Computed values

Formula	System	Method	Result
Mo(PhMe)2 adsorbed on Mo(110) precovered with 1.1 PhMe per nm²	1.75 nm² surface supercell	rev-vdW-DF2	shortest interfacial C–Mo bond, adsorbate C to surface Mo 2.24 Å; length of the longest Mo-C bond within the adsorbed species 2.50 Å; largest C-C bond length inside the adsorbate 1.50 Å
CCHCHCC adsorbed on the Si-terminated Mo5Si3(110) surface	-	rev-vdW-DF2	shortest interfacial C–Mo bond, adsorbate C to surface Mo 2.03 Å; shortest interfacial C–Si bond, adsorbate C to surface Si 1.93 Å; largest C-C bond length inside the adsorbate 1.41 Å; length of the longest C-H bond within the adsorbed species 1.10 Å